Computed values

crystal & symmetry & theory & result \\
\hline
ScGaO₃ & Cm & DFT-PBE & density 4.654 g/cm³; mean distance to the nearest neighbour 1.962 Å; lattice constant a 12.01 Å; lattice constant b 3.130 Å; lattice constant c 6.448 Å; β of the conventional cell 106.6 ° \\
Ge3HfO8 & C2/m & DFT-r2SCAN & density 7.190 g/cm³; mean distance to the nearest neighbour 1.908 Å; lattice constant a 8.971 Å; lattice constant b 5.970 Å; lattice constant c 4.523 Å; β of the conventional cell 91.06 ° \\
AgZn & R-3m & DFT-PBE & density 8.768 g/cm³; mean distance to the nearest neighbour 2.810 Å; lattice constant a 2.896 Å; lattice constant c 13.55 Å; shortest distance from Ag to another atom 2.810 Å \\
Cd5S4Se & Immm & DFT-PBE & density 5.963 g/cm³; mean distance to the nearest neighbour 2.743 Å; lattice constant a 3.924 Å; lattice constant b 5.559 Å; lattice constant c 19.64 Å; mean distance from the Cd site to its 6 nearest neighbours 2.778 Å \\
zinc blende Si₀.₅Ge₀.₅ & - & DFT-r2SCAN & density 3.926 g/cm³; mean distance to the nearest neighbour 2.401 Å; lattice constant a 5.544 Å; mean distance from the Ge site to its 4 nearest neighbours 2.401 Å \\
AlIn₂N₃ & P3m1 & PBE+D3(BJ) & density 6.421 g/cm³; mean distance to the nearest neighbour 2.051 Å; lattice constant a 3.289 Å; lattice constant c 16.48 Å; mean distance from the In site to its 3 nearest neighbours 2.141 Å \\
ordered W₀.₂₅Mo₀.₇₅Te₂ & Pmm2 & rev-vdW-DF2 & density 8.140 g/cm³; mean distance to the nearest neighbour 2.732 Å; lattice constant a 3.535 Å; lattice constant b 14.07 Å; lattice constant c 6.123 Å; mean distance from the Te site to its 3 nearest neighbours 2.732 Å \\
Hf₄CrCN₄ & R3m & DFT-PBEsol & density 12.70 g/cm³; mean distance to the nearest neighbour 2.201 Å; lattice constant a 3.172 Å; lattice constant c 37.56 Å; mean distance from the Cr site to its 6 nearest neighbours 2.118 Å \\
Zr₃GeO₈ & Cmmm & DFT-PBE & density 5.360 g/cm³; mean distance to the nearest neighbour 2.010 Å; lattice constant a 6.773 Å; lattice constant b 6.797 Å; lattice constant c 6.383 Å; mean distance from the Zr site to its 6 nearest neighbours 2.111 Å \\
AgBiO₂ & R-3m & DFT-PBEsol & density 9.696 g/cm³; mean distance to the nearest neighbour 2.439 Å; lattice constant a 3.575 Å; lattice constant c 16.19 Å; mean distance from the Ag site to its 6 nearest neighbours 2.524 Å \\
HfZrTi₂O₈ & I-4 & DFT-PBE & density 6.245 g/cm³; mean distance to the nearest neighbour 1.905 Å; lattice constant a 4.987 Å; lattice constant c 10.55 Å; mean distance from the Ti site to its 4 nearest neighbours 1.856 Å \\
Nb2Si3C3Sn2 & R3m & DFT (LDA) & density 6.018 g/cm³; mean distance to the nearest neighbour 2.127 Å; lattice constant a 3.124 Å; lattice constant c 53.25 Å; mean distance from the Nb site to its first shell of neighbours 2.920 Å \\